Simulation summary

When the point defect Pb_{Si} in tetragonal Nb3Si2 [P4/mbm, no. 127] (1 in 12) is calculated with DFT (r2SCAN), the substitution energy is 3.46 eV.
We ran optPBE-vdW on the point defect Tl_{Al} (12-fold site) in monoclinic ScMn4Al8 [C2/m, no. 12] (1 in 16) and found that its substitution energy is 2.49 eV.